{"formula": "Sc4Sb3", "sg": "No. 220", "xc": "r2SCAN+rVV10", "V/N [Å³/atom]": 23.4}
{"formula": "Mg4FeO5", "sg": "C2/m", "xc": "r2SCAN+U+rVV10", "theoretical density [g/cm^3]": 4.11, "energy above the convex hull of competing phases [meV/atom]": 8}